First-principles data

[r2SCAN meta-GGA] Ga2NSb (space group P3m1, #156): electronic DOS in a window of about ±0.2 eV centered on the Fermi energy = 0.357 states/eV per atom